At the PBEsol level, AlAs$_7$In$_6$ (space group I$\bar{4}$m2) (-4.5% [110] uniaxial strain) shows an a-axis lattice constant of 4.207 Å, a length of lattice vector c of 42.80 Å, a ρ of 5.447 g cm⁻³, an average nearest-neighbor distance ⟨d$_{NN}$⟩ of 2.591 Å, a minimum distance from As to its nearest neighbors of 2.488 Å and a first-shell As bond distance (max.) of 2.628 Å.